{"formula": "silver tin telluride (Ag3SnTe3)", "sg": "R-3", "case": "(01-12)-oriented surface", "xc": "r2SCAN", "surface energy σ [J m-2]": 0.3}
{"formula": "Na3Sc2Pb3", "sg": "P63/mcm", "case": "(11-22) surface", "xc": "r2SCAN", "surface energy σ [J m-2]": 0.6}
{"formula": "potassium barium iodide (K4BaI6)", "sg": "Cmcm", "case": "(025)-oriented surface", "xc": "r2SCAN+rVV10", "remark": "may be polar", "surface energy σ [J m-2]": 0.3}
{"formula": "AgAuS", "sg": "P21/m", "case": "(001) surface", "xc": "r2SCAN", "remark": "perhaps lowered by a distortion", "surface energy σ [J m-2]": 0.5}
{"formula": "Ta5Si3B", "sg": "P63/mcm", "case": "(21-30) surface", "xc": "r2SCAN", "surface energy σ [J m-2]": 2.5}
{"formula": "LiNi3Ga4 intermetallic", "sg": "R-3m", "case": "(0001)-oriented surface, non-spin-polarized", "xc": "r2SCAN", "surface energy σ [J m-2]": 0.9}
{"formula": "zirconium oxide (Zr3O)", "sg": "R-3c", "case": "(11-20)-oriented surface", "xc": "r2SCAN", "surface energy σ [J m-2]": 1.9}
{"formula": "calcium palladium phosphide (Ca3PdP2)", "sg": "Pnma", "case": "(101)-oriented surface", "xc": "r2SCAN", "surface energy σ [J m-2]": 0.7}